Computed values

1. Σ3 (111)[1-10] symmetric tilt grain boundary in CsCl-type NiAl, pulled along its normal at 0 K with the lateral lattice held, 32-site bicrystal 4.0 Å across at its narrowest with boundaries 14 Å apart, 450 eV cutoff, strain counted from the clean bicrystal's length: r2SCAN distance between the Al-Ni neighbours that the load stretches most (at the highest stress) 3.27 Å, radius of the largest void, to the nearest nucleus (at the highest stress) 2.3 Å, largest lateral slip between neighbouring atoms (at the highest stress) 0.0 Å